Calculated properties

formula, symmetry, system, functional, computed E_g [eV], experimental value
MoAs2, C2/m, (010) in-plane biaxial strain of -1%, DFT-HSE06, 0.00, "unstrained MoAs2 (C2/m): band gap 0 eV (a metal, no gap)"